Computed values

* stibnite Sb2S3 (Pnma), interstitial F, with the pure elements as reservoirs: rev-vdW-DF2 with HSE06 band edges (remark: a lower state may be missing; not checked against measurements) formation energy with the Fermi level at midgap -2.63 eV, stable charge state q at midgap EF -1 e
* AlCpCl2 adsorbed on Al/Ru-terminated RuAl(110): rev-vdW-DF2 (remark: this method missed its lab check; an adsorbate's ring lies on the surface, and has nearly left its metal) adsorption energy (negative values indicate binding) -3.45 eV, formation energy taking Al(s), CH4(g), HCl(g) and H2(g) as the reference states 0.20 eV